Calculated properties

Compound  Space group  Theory  Zr 4d orbital occupancy per atom  E_F-referenced center of mass of the occupied Zr 4d partial DOS [eV]  Ta 5d orbital occupancy per atom  E_F-referenced center of mass of the occupied Ta 5d partial DOS [eV]  Ru 4d orbital occupancy per atom  E_F-referenced center of mass of the occupied Ru 4d partial DOS [eV]
Ru4TaZr3  No. 166  r2SCAN  2.9  -3.30  3.7  -3.47  7.4  -3.22